DFT results

At the GGA-PBE level, Tm$_3$Ni$_6$Ga$_2$ (No. 229) shows an energy of formation of -0.58 eV per atom. According to r²SCAN, AlGaHfMoO$_8$ (No. 8) has a mean electron mass of 2.01 electron masses.